{"compound": "ZnInAlSe3Te", "space_group": "P1", "method": "DFT (r2SCAN)", "volume [Å^3/atom]": 27.5}
{"compound": "intermetallic TaRu₃Ga₂", "space_group": "P4/mmm", "method": "HISS", "incompressibility [GPa]": 258}
{"compound": "TiPd5Si4", "space_group": "P4/mmm", "method": "DFT (r2SCAN)", "volume [Å^3/atom]": 14.3}
{"compound": "SnPb₃SeTe₃", "space_group": "P4/mmm", "system": "under biaxial strain of +2% in the (001) plane", "method": "GAM", "calculated lowest direct band-gap energy E_dir [eV]": 0.319}
{"compound": "In3Al2AsSb4", "space_group": "R3m", "method": "SevenNet-l3i5 (machine-learned potential)", "formation energy per atom [eV/atom]": -0.16}
{"compound": "SrCaO4", "space_group": "C2", "method": "DFT (PBEsol)", "mh* (harmonic average over directions) [m₀]": 1.477, "Voigt–Reuss–Hill shear modulus [GPa]": 39.45, "Young's modulus (Voigt–Reuss–Hill average) [GPa]": 102.8, "Poisson's ratio (Hill)": 0.303, "polycrystalline longitudinal elastic wave velocity vl [km s⁻¹]": 6.005}
{"compound": "rock-salt indium(III) phosphide", "space_group": "Fm3̄m", "method": "DFT (PBEsol)", "largest normal-mode wavenumber at the simulation cell's Brillouin-zone center [cm^-1]": 268.0}
{"compound": "SiC", "space_group": "Imm2", "system": "-1.6% biaxial strain in the (100) plane", "method": "DFT (r2SCAN)", "longest Si bond length in the first coordination shell [angstrom]": 1.915, "out-of-plane strain ε⊥ for the (100) orientation [%]": 0.441}
{"compound": "Re₂As₃P₅", "space_group": "P1", "method": "HISS", "calculated lowest direct band-gap energy E_dir [eV]": 0.753, "mh* (harmonic average over directions) [m₀]": 0.386}
{"compound": "intermetallic AuAgSn", "space_group": "Imm2", "method": "DFT (LDA)", "volume [Å^3/atom]": 20.4}
{"compound": "AgN₂Te", "space_group": "P1̄", "method": "rVV10", "volume [Å^3/atom]": 26.0}
{"compound": "gallium aluminum arsenide (GaAlAs₂)", "space_group": "P2/m", "method": "DFT (r2SCAN)", "volume [Å^3/atom]": 23.4}
{"compound": "Ta3Cu", "space_group": "Cmmm", "method": "PET-OMAD-S (machine-learned potential)", "volume [Å^3/atom]": 16.2}
{"compound": "copper germanium selenide", "space_group": "Cmc2₁", "method": "DFT (r2SCAN)", "frequency of the lowest Γ-point optical mode (negative values denote imaginary frequencies) [cm^-1]": 46.38, "κl,avg (300 K) [W/mK]": 4.935, "isotopically pure lattice thermal conductivity κ_pure at 300 K, averaged over x, y and z [W/mK]": 4.982, "lab value": "Cu2GeSe3 (low-temperature modification): thermal conductivity = 2.4 W/(m K) (sample with excess chalcogen)"}
{"compound": "gold gallium selenide (AuGaSe₂)", "space_group": "I4̄2d", "method": "hybrid DFT (HSE06)", "formation energy per atom [eV/atom]": -0.42}
{"compound": "YNiO3", "space_group": "R-3c", "method": "hybrid DFT (HSE06)", "calculated bandgap [eV]": 0.00}
{"compound": "AlLaSeS", "space_group": "Pm", "system": "under biaxial strain of +1.6% in the (001) plane", "method": "HISS", "calculated bandgap [eV]": 1.04}
{"compound": "In₃AlN₂PAs", "space_group": "P1", "system": "under uniaxial strain of -1% in the [001] direction", "method": "hybrid DFT (HSE06)", "frequency of the lowest Γ-point optical mode (negative values denote imaginary frequencies) [cm^-1]": 83.25}
{"compound": "Ti3Pd5", "space_group": "P4/mmm", "system": "+1.6% biaxial strain in the (110) plane", "method": "MEAM (force field)", "frequency of the lowest Γ-point optical mode (negative values denote imaginary frequencies) [cm^-1]": 73.73}
{"compound": "Zr4AuCu", "space_group": "I422", "method": "EAM (force field)", "volume [Å^3/atom]": 20.6}
{"compound": "cadmium mercury zinc telluride (CdHgZn₂Te₄)", "space_group": "I4̄", "method": "DFT (LDA)", "Debye temperature from elastic constants [K]": 187.6}
{"compound": "intermetallic Hf₂PdAl₃", "space_group": "R3̄m", "method": "LDA (VWN)", "calculated bandgap [eV]": 0.00}
{"compound": "copper silicide (Cu₇Si)", "space_group": "Fm3̄m", "method": "vdW-DF-cx", "formation energy per atom [eV/atom]": -0.05}
{"compound": "intermetallic Mo₂Al₃", "space_group": "C2/m", "method": "r2SCAN+SOC", "average DOS within approximately ±0.2 eV of the Fermi level [states/eV per atom]": 0.612}